Task: estimate the DFT-HSE06 result for the (11-20) surface of Zr3NbGa2C2 in P3m1 (4.9 Å film) (remark: doubtful: it includes the strain energy of another functional's geometry).
Answer: surface formation energy 2.24 J m⁻²

Q: What does DFT-r2SCAN give for the (100) facet of okayamalite (Ca2B2SiO7) (3.5 Å slab)?
A: The surface formation energy is 1.05 J m⁻².

Q: What does r²SCAN+SOC give for Zn2Ca2SrSi2 in R-3m?
A: The mean density of states in a window of roughly ±0.2 eV centred on EF is 0.340 states/eV per atom.

Task: estimate the MGGAC result for GaAlAs2 in Cm.
Answer: mean density of states in a window of roughly ±0.4 eV centred on EF 0.295 states/eV per atom

Task: estimate the vdW-DF2 result for a neutral missing arsenic atom (site 3 of 6) in Al6GaAs6Sb in Cm (supercell of 42 atoms).
Answer: calculated maximum gap around the Fermi energy 0.294 eV and calculated gap between the highest occupied and lowest unoccupied levels 0.000 eV

Q: What does DFT-r2SCAN give for a neutral missing bromine atom in a sheet of YHBrI (supercell of 36 atoms)?
A: The cell spin magnetic moment is 1 Bohr magnetons.

Q: What does DFT-r2SCAN give for the NiIrSi4(11-20) surface in R-3m (3.9 Å slab)?
A: The surface formation energy is 1.46 J m⁻².

Task: estimate the DFT-r2SCAN result for the K3BAs2(110) surface in C2/c (19.0 Å slab).
Answer: E_vac − E_CBM 1.29 eV